DFT results

rev-vdW-DF2 predicts that Ta3I7 (Cmce, No. 64) has an energy required to liberate iodine as a solid of 0.65 eV per I atom.

r2SCAN+rVV10 predicts that Ba3SnI2 (C2/m, No. 12) has an energy required to liberate iodine as a solid of 3.07 eV per I atom and a first-stage gravimetric iodine release capacity of 10.8 %.

rev-vdW-DF2 predicts that Ba3PtI4 (P-3m1) (remark: the crystal is unstable) has an energy required to liberate iodine as a solid of 1.28 eV per I atom.

optB86b-vdW predicts that antimony selenoiodide (Pnma, No. 62) has an energy required to liberate iodine as a solid of 0.55 eV per I atom.